## ordered NbAs₀.₅P₀.₅ [No. 44], (010) face, 6.8 Å film
optB88-vdW results
WF: 4.84 eV

## B2PSb [P3m1], (11-20) surface, 5.2 Å film
PBEsol results
WF: 5.42 eV

## NaO2, (010) film, about 8 Å thick, with S for the outermost O
r2SCAN results
WF: 5.05 eV

## ZrBeSi [No. 194], (112̄0) face, 9.3 Å film
PBE results
WF: 4.38 eV

## monoclinic Nb6C5 [C2/m], (110) surface, 13.5 Å film
PBEsol results
WF: 3.36 eV

## LuBi, (001) film, about 12 Å thick, with Sb for the outermost Bi
PBE results
WF: 4.01 eV

## PtPdGeSi [Pmn21], (100) surface, 5.4 Å film
PBEsol results
WF: 4.64 eV

## chromium difluoride (CrF₂) [No. 14], (001) face, 4.7 Å film
r2SCAN results
WF: 4.95 eV

## Zr2CN [R-3m], (11-20) surface, 9.9 Å film
PBE results
WF: 3.08 eV

## CoNi₃Si₄, film with its surfaces parallel to the (100) planes, about 8 Å thick (on the ordered crystal's own axes), with Sn for the outermost Si
RPBE results
WF: 4.27 eV

## D022 vanadium trialuminide, (100) face, 3.7 Å film
PBEsol results
WF: 4.44 eV

## hexagonal close-packed metallic rhodium, (101̄1) face, 8.2 Å film
optB88-vdW results
WF: 5.41 eV
observed: Rh (phase not stated): work function 4.8 eV (value at 0 K, vacuum thermionic emission)